- sphalerite-type AlN with Cr occupying 16.7% of the cation sublattice, zero pressure, one Al₄₀Cr₈N₄₈ SQS: r²SCAN+rVV10 (remark: not checked against measurements) cell length a 4.387 Å
- wz-ZnO with Mg on 25% of all cation sites, added plane by plane to adjacent (0001) layers, no external stress, supercell composition Zn₃₆Mg₁₂O₄₈: r2SCAN meta-GGA (remark: not checked against measurements) cell length a 3.248 Å, lattice constant c 5.173 Å
- layered hexagonal (held flat) GaN with Sc on 16.7% of the cation sites, with the dopants filling whole columns along c, stress-free, Ga40Sc8N48 cell: r²SCAN+rVV10 cell length a 3.379 Å, lattice constant c 4.596 Å
- AlN, layered hexagonal, buckling suppressed by constraint, Sc dopant on 27.1% of cation sites, in-plane lattice fixed to that of wurtzite (0001) at 0% biaxial strain, one Al₃₅Sc₁₃N₄₈ special quasirandom structure: DFT (PBEsol) (remark: not checked against measurements) cell length a 3.235 Å, lattice constant c 4.450 Å